DFT results

| Crystal | Case | Theory | Remark | log10(sr) at 300 °C, with sr the reactive sticking coefficient without blocking by the layer |
|---|---|---|---|---|
| Mo(C6H6)2(a) → Mo(C6H6)(a) + C6H6(a) on oxygen-precovered molybdenum (321) at 10.8 O nm⁻² | slab cell with a surface area of 1.67 nm² | harmonic transition-state theory on optB88-vdW//rev-vdW-DF2 | the same calculation in rev-vdW-DF2 missed its lab check on clean surfaces' barriers; the barrier may be far too high, as the top wasn't joined to the reactant; no saddle, as the path falls straight to the products; may be too fast, as any rise to the separated fragments isn't counted | -9.5 |
| reaction Ru(PhEt)(chd)* → Ru(PhEt)* + chd* on Ru(10-15) precovered with 5.9 NH per nm² | 1.69 nm² cell, PhEt: ethylbenzene, chd: 1,3-cyclohexadiene | harmonic transition-state theory on optB88-vdW//rev-vdW-DF2 | the same calculation in rev-vdW-DF2 missed its lab check on clean surfaces' barriers; the layer rearranges into a higher form than its reference, and a lower one may exist; the search may have missed a lower arrangement of the layer; no saddle, as the path falls straight to the products; may be too fast, as any rise to the separated fragments isn't counted | 0.0 |
| reaction Rh(C2H4)2(acac)* → Rh(C2H4)(acac)* + C2H4* on Rh(211) precovered with 7.9 O per nm² | 1.78 nm² cell, acac: acetylacetonate | harmonic transition-state theory on RPBE//rev-vdW-DF2 | the surface itself rearranges; any barrier to entering the layer is left out; DFT didn't follow the whole path; may be too fast, as any rise to the separated fragments isn't counted | -26.5 |
| the reaction CH3CH2I* → CH3CHI* + H* on Ir(111) precovered with 11.6 F per nm² | 1.03 nm² cell | harmonic transition-state theory on r2SCAN+rVV10//rev-vdW-DF2 | the same calculation in rev-vdW-DF2 missed its lab check on clean surfaces' barriers; any barrier to entering the layer is left out | 0.0 |